Calculated properties

Within GGA-PBE, tellurium trioxide (TeO₃) (Pnna) is found to have a total magnetic moment per atom of 0.00 μ_B/atom. RbNi3O6 (Cmcm) was studied in r2SCAN+rVV10 (remark: the magnetic order is undecided), where its total magnetic moment per atom equals 0.00 μ_B/atom. LiFe6PtN2 (Immm) was studied in r²SCAN, where its total magnetic moment per atom equals 1.68 μ_B/atom. Ag2SiTe3 (Imm2) was studied in r²SCAN, where its total magnetic moment per atom equals 0.00 μ_B/atom.